## AlGaN2 in R3m, +1.6% biaxial strain in the (0001) plane, other dimensions held
r²SCAN results
calculated electronic band gap: 2.9 eV

## ScRhAu2 in No. 123, uniaxially strained by -1.5% along [110]
PET-MAD-S 1.6 (machine-learned potential) results
softest optical mode frequency at q = 0 (negative if unstable): 91.98 cm-1

## HgZn5Te6 in P3m1
r²SCAN results
hole eff. mass (directional harmonic avg.): 0.271 m₀

## Sr2RuAlO6 in No. 225, (001) in-plane biaxial strain of +1%
r²SCAN results
remark: not the ground state
softest optical mode frequency at q = 0 (negative if unstable): -43.65 cm-1